First-principles data

| Crystal | Space group | System | Theory | Work function [eV] |
|---|---|---|---|---|
| Sb3Se4 | R-3m | ultrathin sheet, thickness of 2 layers | r²SCAN+D3(BJ) | 4.53 |